BiSbF8 (space group P21/m) by HSE06 -> calculated layer band gap 5.58 eV
hexagonal Li3P, electron self-trapping by r²SCAN (remark: no self-trapped carrier was found) -> trapping energy 0.00 eV
arsenopyrite FeAsS, oxygen substituting for sulfur by r2SCAN with HSE06 band edges -> emission width at 300 K (electron capture at charge +1) 0.20 eV
Th3N4 (space group R-3m), (0001) surface, ending in N over Th, from the bulk band edges by HSE06 -> electron affinity 2.5 eV
NaBS2O8 (space group P2/c), calcium substituting for sodium by HSE06 -> transition level above valence band (+1/-1) 4.99 eV, transition level below conduction band (+1/-1) 3.25 eV
wadsleyite (Mg2SiO4), silicon vacancy by r2SCAN with HSE06 band edges (remark: further charges may be stable) -> unpaired electrons (charge +2) 0.00, unpaired electrons (charge +1) 1, unpaired electrons (charge 0) 0.00, unpaired electrons (charge -3) 1, unpaired electrons (charge -4) 0.00
IrSbS (space group Pbca), nitrogen substituting for sulfur, growth conditions most conducive to defect formation by r2SCAN with HSE06 band edges -> formation energy with Fermi level in mid gap 3.14 eV
Mo2Ga2C (10-12) surface (space group P63/mmc), Mo termination above Ga by r²SCAN -> outer atoms move out from slab middle (Mo) -0.19 Å
Ba3Ni (space group Cmmm) by r2SCAN+rVV10 -> exfoliation energy 31.8 meV/Å², exfoliation energy 221 meV/atom, exfoliation energy from a better stacking 36.6 meV/Å², layer states at Fermi level 0.91 per eV per atom, layer work function 2.37 eV
Ba2(O2)F2 (110) surface (space group C2/m), BaF termination above O, from the bulk band edges by r²SCAN -> electron affinity -0.6 eV
Gd3Zn11 (space group Immm), (011) surface, ending in half a plane of Zn over Zn and Zn by r²SCAN -> work function 4.0 eV
La4Cu6MnS10 (space group P-1), neutral sulfur vacancy, under S-rich conditions, 2i site with fractional coordinates 0.18, 0.69, 0.92 by r²SCAN -> unrelaxed formation energy 3.72 eV, change of net moment 0.0 μB
MgBeO2 (space group Pna21), oxygen vacancy, at (0.11, 0.15, 0.43), Wyckoff 4a by DD-RSH-CAM (remark: further charges may be stable) -> transition level above valence band (+2/+1) 4.79 eV, transition level below conduction band (+2/+1) 3.90 eV, transition level above valence band (+1/0) 5.65 eV, transition level below conduction band (+1/0) 3.05 eV
La2Zr2O7 (space group Cmc21), (100) surface, ending in La2Zr2O7 over La2Zr2O7 by r²SCAN -> calculated gap at face 3.97 eV
KSrCoH6 (space group F-43m), native potassium interstitial, atomic chemical potentials pinned by the products of host decomposition by r2SCAN with HSE06 band edges -> formation energy with Fermi level at valence band top (charge +1) -2.12 eV, formation energy with Fermi level at valence band top (charge 0) 2.05 eV
ordered Mg0.75Hg0.25Te (space group P-43m), interstitial hydrogen atom by DD-RSH-CAM -> transition level above valence band (+1/-1) 1.69 eV, transition level below conduction band (+1/-1) 0.83 eV